When vacancy-compensated Ba-doped Pca2₁ ZrO₂, Ba on 3.12% of cation sites and vacancies on 1.56% of O sites ((001) film at -2% biaxial strain, one quasi-random Zr31BaO63 cell) is calculated with r2SCAN+rVV10, the effective number of nearest neighbors of Ba is 6.9, the mean bond length of barium atoms is 2.586 Å, the effective number of nearest neighbors of Zr is 6.7, the mean bond length of zirconium atoms is 2.129 Å, the effective number of nearest neighbors of O is 3.3 and the mean bond length of oxygen atoms is 2.128 Å.
When tetragonal P42/nmc ZrO₂ with Ba substituting 6.25% of the cation sites and charge-compensating vacancies on 3.12% of the O sites (clamped to the polar phase's (111) plane at -2% biaxial strain, in its own lowest orientation, one quasi-random Zr30Ba2O62 cell) is calculated with r2SCAN+rVV10 (remark: the tetragonal cell is distorted, and is tetragonal only on average), the effective number of nearest neighbors of Ba is 8.0, the mean bond length of barium atoms is 2.628 Å, the effective number of nearest neighbors of Zr is 6.6, the mean bond length of zirconium atoms is 2.139 Å, the effective number of nearest neighbors of O is 3.3 and the mean bond length of oxygen atoms is 2.144 Å.
When rutile-phase TiO₂ doped substitutionally with 1 Ba in place of Ti and interstitially with 2 H per 16 formula units (lowest arrangement found, stress-free, space group P1) is calculated with r2SCAN+rVV10 (remark: not checked against measurements; the rutile cell is partly reconstructed; the rutile cell can't hold a distortion that may lower it), the effective number of neighbours coordinating barium is 6.1, the largest Ba displacement magnitude u_max from ideal positions is 0.16 Å, the largest O displacement magnitude u_max from ideal positions is 0.56 Å, the avg. bond distance for H is 0.978 Å, the shortest bond distance involving hydrogen is 0.976 Å and the effective number of neighbours coordinating hydrogen is 1.
We ran r2SCAN+rVV10 on tetragonal P42/nmc HfO₂ with Ba substituting 3.12% of the cation sites and charge-compensating vacancies on 1.56% of the O sites (clamped to the polar phase's (111) plane at -1% biaxial strain, in its own lowest orientation, one quasi-random Hf31BaO63 cell) (remark: the tetragonal cell is distorted, and is tetragonal only on average) and found that its effective number of nearest neighbors of Ba is 8.5, its mean bond length of barium atoms is 2.617 Å, its effective number of nearest neighbors of Hf is 6.8, its mean bond length of hafnium atoms is 2.135 Å, its effective number of nearest neighbors of O is 3.4 and its mean bond length of oxygen atoms is 2.139 Å.
We ran r2SCAN+rVV10 on Ba-doped monoclinic Hf₀.₅Zr₀.₅O₂ (P21/c) with Ba on 6.25% of cation sites and charge-compensating vacancies on 3.12% of O sites (clamped to the polar phase's (111) plane at -2% biaxial strain, in its own lowest orientation, one quasi-random Hf15Zr15Ba2O62 cell) and found that its effective number of nearest neighbors of Ba is 6.1, its mean bond length of barium atoms is 2.569 Å, its effective number of nearest neighbors of Hf is 6.4, its mean bond length of hafnium atoms is 2.111 Å, its effective number of nearest neighbors of Zr is 6.2 and its mean bond length of zirconium atoms is 2.125 Å.
When SrTiO₃ (perovskite, 8 f.u. cell, 4 Ba in place of Sr) (one quasi-random cell, (001) film at 0% biaxial strain, space group Cc) is calculated with r2SCAN+rVV10 (remark: not checked against measurements; for one orientation of the dopants), the effective number of neighbours coordinating barium is 11.9, the largest Ba displacement magnitude u_max from ideal positions is 0.07 Å, the avg. bond distance for Ti is 1.955 Å, the shortest bond distance involving titanium is 1.879 Å, the effective number of neighbours coordinating titanium is 5.6 and the largest Ti displacement magnitude u_max from ideal positions is 0.15 Å.
We ran r2SCAN+rVV10 on vacancy-compensated Ba-doped Pca2₁ Hf₀.₅Zr₀.₅O₂, Ba on 3.12% of cation sites and vacancies on 1.56% of O sites ((111) film at -3% biaxial strain, one quasi-random Zr16Hf15BaO63 cell) and found that its effective number of nearest neighbors of Ba is 6.9, its mean bond length of barium atoms is 2.570 Å, its effective number of nearest neighbors of Hf is 6.6, its mean bond length of hafnium atoms is 2.106 Å, its effective number of nearest neighbors of Zr is 6.6 and its mean bond length of zirconium atoms is 2.123 Å.
When a (110) superlattice composed of the perovskites SrTiO₃ and BaTiO₃ (1 and 1 cation planes in turn, stress-free, space group Pm) is calculated with r2SCAN+rVV10 (remark: not checked against measurements), the effective number of neighbours coordinating barium is 11.9, the largest Ba displacement magnitude u_max from ideal positions is 0.07 Å, the avg. bond distance for Ti is 1.956 Å, the shortest bond distance involving titanium is 1.881 Å, the effective number of neighbours coordinating titanium is 5.6 and the largest Ti displacement magnitude u_max from ideal positions is 0.14 Å.